With DFT (PBEsol), we obtain for N(O) (site 6 of 6) in monoclinic TaNbO₅ [P2/m, #10] (N doping level: 5%) (remark: doubtful: the cell isn't fully relaxed) a total magnetic moment per cell of 1 μB and a maximum site-projected spin moment of 0.704 μB.
Calculations on neutral v(Se) (site 1 of 3) in orthorhombic Ta₂Se₅ [Pbam, #55] (28-atom supercell) with DFT (PBEsol) (remark: doubtful) yield a total magnetic moment per cell of 0.363 μB and a maximum site-projected spin moment of 0.051 μB.
With DFT (PBEsol), we obtain for I substituting for S in a sheet of InS (1 in 18) (remark: doubtful) a total magnetic moment per cell of 0.500 μB and a maximum site-projected spin moment of 0.015 μB.
With DFT (PBE), we obtain for Zn(Co) (next to 6 Co, 6 Ge and 1 Si) in rhombohedral ordered CoSi₀.₂₅Ge₀.₇₅ [R3, #146] (6.25% Zn doping, in-plane biaxial strain of +1%, (0001) orientation (pseudocubic {111})) (remark: doubtful: the moment doesn't fit the electron count, so bands are partly filled on this k-mesh) a total magnetic moment per cell of 0.833 μB and a maximum site-projected spin moment of 0.083 μB.
With hybrid DFT (HSE06), we obtain for neutral v(Si) in trigonal ordered Si₀.₅Ge₀.₅ [P3m1, #156] (36-atom supercell) (remark: doubtful) a total magnetic moment per cell of 0.000 μB.
Calculations on neutral v(Sc) in monoclinic Sc₂TiSiO₇ [Cm, #8] (33-atom supercell) with DFT (r2SCAN) yield a total magnetic moment per cell of 3 μB and a maximum site-projected spin moment of 0.471 μB.
With DFT (PBEsol), we obtain for Sb(Cd) in ilmenite-type CdGeO₃ (Sb doping level: 25%) (remark: doubtful: the moment doesn't fit the electron count, so bands are partly filled on this k-mesh) a total magnetic moment per cell of 0.504 μB and a maximum site-projected spin moment of 0.022 μB.
With DFT (PBEsol), we obtain for neutral v(Ge) (site 6 of 15) in trigonal ordered Sn₀.₀₆₂₅Ge₀.₉₃₇₅ [P3m1, #156] (48-atom supercell) (remark: doubtful) a total magnetic moment per cell of 0.414 μB and a maximum site-projected spin moment of 0.040 μB.